Simulation summary

Ta2O5 in C2/m, monoclinic | WC | harmonic mean of the directional hole effective masses: 1.240 mₑ
Ga4Se3S in Cm, monoclinic, [010], [100] shear strain component = +2.25% | rev-vdW-DF2 | harmonic mean of the directional hole effective masses: 0.246 mₑ | strain-induced change in total energy: 0.363 meV atom⁻¹ | shearing stress: 0.258 GPa
PtZnF6 in R-3, rhombohedral | HSE06 | harmonic mean of the directional hole effective masses: 3.143 mₑ
Cd5SeTe4 in I-4, +2.25% shear strain between [110] and [001] | r2SCAN | harmonic mean of the directional hole effective masses: 0.230 mₑ | strain-induced change in total energy: 1.114 meV atom⁻¹ | shearing stress: 0.458 GPa
MgS in P63mc | PBEsol | harmonic mean of the directional hole effective masses: 0.745 mₑ
Cd4Pb2Se3Te3 in Cm, monoclinic | GLLB-SC (remark: doubtful) | harmonic mean of the directional hole effective masses: 0.692 mₑ
Mg2SnSiAs4 in I-4 | BLYP+D3(BJ) | harmonic mean of the directional hole effective masses: 0.251 mₑ
PbCaK2I6 in Fm-3m, cubic | MGGAC | harmonic mean of the directional hole effective masses: 1.738 mₑ | median optical transition energy E_med: 7.133 eV
ZnS in P63mc, +2.25% uniaxial strain along [1-100] | r2SCAN | harmonic mean of the directional hole effective masses: 0.553 mₑ | strain-induced change in total energy: 3.088 meV atom⁻¹ | uniaxial stress (tension positive): 2.314 GPa; vs lab value: unstrained ZnS (phase not stated): hole mass 0.58 m_e (300 K, zincblende and wurtzite not distinguished)
Mo2CdCaO8 in I-4, tetragonal | r2SCAN (remark: doubtful) | harmonic mean of the directional hole effective masses: 2.245 mₑ
InGa2B2As5 in Imm2, orthorhombic | r2SCAN (remark: doubtful: the gap is so narrow that the bands may be inverted) | harmonic mean of the directional hole effective masses: 0.355 mₑ
Ta2NiO6 in P-42_1m, tetragonal | PBEsol (remark: doubtful) | harmonic mean of the directional hole effective masses: 6.075 mₑ